Simulation summary

Crystal	Case	Functional	Remark	Energy cost of removal at the easiest site found, with any ligands abstracted from the surface [eV]
initially clean rutile SnO2(110) with 4.7 adsorbed HBr molecules per nm²	removal of one surface atom as H2O(g), simulation cell with a 1.29 nm² cross-section parallel to the surface	r²SCAN+rVV10	not checked against measurements; an upper bound; sensitive to the slab's thickness	1.49
diamond(100)-(2×1), with one H on each dimer atom, after adsorbing 2.0 O per nm²	removal of one surface atom as CO2(g), simulation cell with a 1.01 nm² cross-section parallel to the surface	r²SCAN+rVV10	not checked against measurements; a rebuilt layer, which a real surface needn't reach; an upper bound	2.20
Cl adsorbed on clean GaN(10-10), coverage 4.1 nm⁻²	removal of one surface atom as GaCl3(g), simulation cell with a 0.99 nm² cross-section parallel to the surface	HSE06//r²SCAN+rVV10	not checked against measurements; an upper bound	5.34
Si0.5Ge0.5(100)-(2×1):H surface (one H on each dimer atom) with 19.6 O per nm² then adsorbed	removal of one surface atom as Si(g), simulation cell with a 1.23 nm² cross-section parallel to the surface	rev-vdW-DF2//r²SCAN+rVV10	not checked against measurements; a rebuilt layer, which a real surface needn't reach; an upper bound; one random arrangement of the alloy	7.89
clean p(2×2)-reconstructed Ge(100) surface with asymmetric (buckled) dimers after uptake of 4.7 I atoms/nm²	removal of one surface atom as GeI2(g), simulation cell with a 1.28 nm² cross-section parallel to the surface	RPBE//r²SCAN+rVV10	not checked against measurements; an upper bound	1.79
initially clean monoclinic WO3(001) with 3.7 HF per nm² adsorbed	removal of one surface atom as WO2F2(g), simulation cell with a 1.08 nm² cross-section parallel to the surface	HSE06//r²SCAN+rVV10	not checked against measurements; an upper bound	2.82
4H-SiC(11-20), clean before adsorbing 7.5 I nm⁻²	removal of one surface atom as SiI(g), simulation cell with a 1.07 nm² cross-section parallel to the surface	rev-vdW-DF2//r²SCAN+rVV10	not checked against measurements; an upper bound	7.38
initially bare Si(100), with buckled dimers (p(2×2)), after adsorbing 10.2 I per nm²	removal of one surface atom as SiI2(g), 1.18 nm² cell	HSE06//r²SCAN+rVV10	not checked against measurements; a rebuilt layer, which a real surface needn't reach; an upper bound	0.50
pristine CoSi2(111) slab with Si-Co-Si trilayer termination after S adsorption at 3.6 per nm²	removal of one surface atom as Co(g), simulation cell with a 1.10 nm² cross-section parallel to the surface	RPBE//r²SCAN+rVV10	not checked against measurements; a rebuilt layer, which a real surface needn't reach; an upper bound	5.05
initially unpassivated iridium (100) surface with oxygen adsorbed to an areal density of 20.4 atoms/nm²	removal of one surface atom as IrO2(g), simulation cell with a 1.18 nm² cross-section parallel to the surface	rev-vdW-DF2//r²SCAN+rVV10	not checked against measurements; a rebuilt layer, which a real surface needn't reach; an upper bound; its electronic state is in doubt; r2SCAN+rVV10's magnetism here may be an artefact; this coverage is unstable against its neighbours, or a lower structure was missed	4.89
initially unpassivated rhodium (111) surface with fluorine adsorbed to an areal density of 16.1 atoms/nm²	removal of one surface atom as RhF(g), simulation cell with a 0.75 nm² cross-section parallel to the surface	r²SCAN+rVV10	not checked against measurements; a rebuilt layer, which a real surface needn't reach; an upper bound; r2SCAN+rVV10's magnetism here may be an artefact	5.30
hydroxylated α-Al2O3(1-102), with 4.1 terminal OH and 4.1 bridging OH per nm², after adsorbing 0.8 HF per nm²	removal of one surface atom as H2O(g), simulation cell with a 1.22 nm² cross-section parallel to the surface	RPBE//r²SCAN+rVV10	not checked against measurements; an upper bound; the starting surface has a lower form	1.17